Mn_4 on single-layer MoTe2, unreacted adsorbed state by rev-vdW-DF2 (remark: the same calculation in r2SCAN+rVV10 missed its lab check; rests on an intact structure that is metastable against reacting with the surface) -> energy of the heaped or upright form less the flat-lying form -0.28 eV